According to DFT-LDA, MoO3 (molybdic oxide) (space group Cmcm, orthorhombic) (remark: doubtful: it includes the strain energy of another functional's geometry) has a relative energy vs. the P21/m polymorph of 20.03 meV per atom.